Computed values

Within PBE0, K2Cd2Si2O7 in C2221 is found to have an optical dielectric constant of 2.68, a lowest optical phonon frequency at Γ of 43 cm⁻¹ and a top of the phonon spectrum at Γ with the LO–TO correction applied of 1036 cm⁻¹.
Hf2ZrZnN in Cmcm was studied in the Boltzmann equation for a metal (r²SCAN, scaled by Ziman's formula, with PBEsol's spin-orbit correction), where its phonon-limited resistivity at 77 K from the Ziman formula (r2SCAN, including any spin-orbit correction) equals 7.61 μΩ·cm.
Within r2SCAN, Sr8Bi5As in I-4 is found to have a ΔEf of -1.12 eV atom⁻¹.
VNi5Cu2 (001) in I4/mmm (no spin) was studied in r2SCAN, where its specific surface energy equals 1.97 J m⁻².
Within HSE06, Dy2CO in R-3m (remark: 4f levels left out) is found to have a calculated Eg^dir of 0.39 eV.
Re3Co in P63/mmc was studied in r2SCAN, where its net magnetization equals 0.17 μB per atom.
Within HSE06, Cu6MnTaSe8 in F-43m is found to have a ΔEf of -0.48 eV atom⁻¹.
Within time-dependent r²SCAN, UMg3Ir4 in P4/mmm is found to have a main peak position of the TDDFT energy-loss function of 24.2 eV.
YMoN2 in Pnma was studied in Boltzmann equation in r²SCAN (remark: without scattering by electrons; metallic, and in good metals electrons carry most of the heat; the lattice part leaves out scattering by electrons, so may be too high), where its max-to-min anisotropy ratio of the phonon thermal conductivity at 300 K from r²SCAN BTE calculations equals 1.77, its lattice thermal conductivity along the least conductive direction at 300 K (BTE, r2SCAN) equals 18.64 W/(m K), its BTE-calculated mean phonon thermal conductivity κph at 300 K using the r²SCAN functional equals 24.27 W/(m K) and its direction-averaged κL (r2SCAN, 300 K, 20 nm grains) equals 7.25 W/(m K).
La2AlTe in Cmcm was studied in r²SCAN+rVV10, where its K0 equals 55 GPa.
The (201) surface of Ta2Cr2C3 in C2/m was studied in r2SCAN, where its WF equals 3.87 eV.
Within r2SCAN, Sr2Rh6P5 in I4/mmm is found to have an electrical resistivity at 300 K of 33.2 μΩ·cm.
perovskite CdHfO3 was studied in G₀W₀@r²SCAN (with r²SCAN's spin-orbit coupling added), where its calculated direct QP gap (G₀W₀+SOC) equals 4.28 eV and its lowest direct bandgap relative to the fundamental bandgap (one-shot GW with spin-orbit interaction) equals 0.00 eV.
Within r²SCAN+rVV10, Li3Cd2In3 (0001) in R3m is found to have a specific surface energy of 0.56 J m⁻².
ilmenite-type ZnSnO3 in R-3 was studied in rev-vdW-DF2, where its V/N equals 11.6 Å³/atom.
PrCoGe3 in I4mm was studied in r2SCAN, where its electrical resistivity at 300 K equals 28.6 μΩ·cm.
BaTa2O6 in Pbam was studied in r2SCAN, where its κL along the highest-κ direction at 300 K (r2SCAN, BTE) equals 9.11 W/(m K).
Cu5Mn7O16 in C2/m was studied in r²SCAN+U, where its ρ equals 5.43 g/cc, its energy above the convex hull of competing phases equals 26 meV atom⁻¹ and its electronic density of states at the Fermi level N(EF) equals 0.09 per eV per atom.
Within HSE06, gamma-LiBO2 is found to have a static dielectric constant ε0 of 7.5.
Within r2SCAN, Ba2Mg3H10 in C2/m is found to have a ΔEf of -0.47 eV atom⁻¹.
Within r²SCAN+rVV10, YPt7Si2 (114) in I4/mmm is found to have a specific surface energy of 2.11 J m⁻².
Within r2SCAN, hexagonal perovskite Ba3NiIr2O9 is found to have a ρ of 8.16 g/cc, an energy above the convex hull of competing phases of 16 meV atom⁻¹, a cohesive energy (E_coh) of 5.25 eV atom⁻¹ and an electronic density of states at the Fermi level N(EF) of 0.48 per eV per atom.
Within r²SCAN+U, FeAlO3 (0001) in R-3 is found to have a specific surface energy of 1.38 J m⁻².
ordered TiSn1.5Si0.5 in Pmma was studied in the Boltzmann equation for a metal (on r²SCAN's electron-phonon coupling, with PBEsol's spin-orbit correction), where its electron λ_mfp (300 K, r2SCAN, any SOC correction applied) equals 8.9 nm, its r2SCAN electron-phonon resistivity at 300 K, SOC-corrected where applicable equals 39.60 μΩ·cm, its ρ(300 K) for 8 nm × 8 nm wire (r2SCAN, SOC-corrected where applicable) equals 48.4 μΩ·cm, its τ_Drude (300 K, r2SCAN, SOC-corrected where applicable) equals 21.9 fs, its ratio of the largest to the smallest principal resistivity equals 4.43 and its lowest principal resistivity ρ_min at 300 K (phonon scattering only) equals 27.22 μΩ·cm.